pristine W(110) compared with an amorphous Si₃N₄ surface carrying 4.3 NH₂ and 4.3 NH groups per nm², initial uptake of MoCl5 after the inhibitor pyrrole (100 Pa; a full layer wherever it stays), under 10 Pa of precursor; transition-state theory on r²SCAN+rVV10 (no better than guessing on published processes) (remark: this method missed its lab check on sticking probabilities; first steps on ideal surfaces, not a film's selectivity; one patch of a glass that a learned potential made; the slab has a lower form; this approach missed its lab check on selectivity; uptake on Si3N4 is rough; uptake on W(110) is rough); log10(R_W(110)/R_Si₃N₄) for uptake at 250 °C 0.0; log10(R_W(110)/R_Si₃N₄) for uptake at 400 °C 0.1; log10(R_W(110)/R_Si₃N₄) for uptake at 550 °C 0.5